{"compound": "Sr3PbMn4O12", "space_group": "Im-3m", "method": "r2SCAN+U", "maximum magnetic moment on an individual atom [Bohr magnetons]": 2.51, "saturation magnetization [T]": 0.00, "lowest energy among non-FM spin configurations, referenced to FM [meV per magnetic atom]": -51}